An O atom (neighbours Zn at 1.93 Å (which has 4 O), Zn at 1.99 Å (5 O), Zn at 2.03 Å (6 O), In at 2.09 Å (5 O)) in non-crystalline InGaZnO4 formed by cooling at 270 kelvin per picosecond (defect-free, melt-quenched sample 7) was studied in DFT (r2SCAN) (remark: not checked against measurements; a learned potential made the glass), where its initial-state O 1s binding energy relative to the average for oxygen in the defect-free film equals -0.05 eV.